DFT results

compound	symmetry	case	method	remark	work function φ [eV]
tetragonal Rh₂Pt₃(001) surface	#139	9.7 Å film	DFT-PBEsol	-	5.70
tetragonal VWRu(100) surface	#129	6.1 Å film	DFT-PBEsol	-	4.18
monoclinic Zr₂PtGe(010) surface	#11	3.9 Å film	DFT (LDA)	-	3.78
Ti3Cu2O	P4132	(001) surface, 10.0 Å film	vdW-DF-cx	-	3.45
rhombohedral Sc₄Ru₃Ga(101̄0) surface	#166	3.9 Å film	DFT-r2SCAN	-	3.09
hexagonal ScNiAl(101̄0) surface	#189	17.7 Å film	DFT (LDA)	-	3.16
orthorhombic In₄GaP₄Sb(100) surface	#44	6.3 Å film	DFT-PBEsol	doubtful	4.60
Pt2PdSn6	P-3m1	(10-10) surface, 15.7 Å film	DFT-PBEsol	-	4.41
orthorhombic Sc₅Sb₄Se(001) surface	#71	10.1 Å film	SOGGA	-	3.96
tetragonal La₄Cu₂O(100) surface	#139	9.8 Å film	DFT-HSE06	-	2.40
tetragonal La₂BiTe(001) surface	#141	9.7 Å film	WC	doubtful	3.33
hexagonal MgCuP(101̄0) surface	#189	16.3 Å film	r2SCAN+rVV10	-	3.03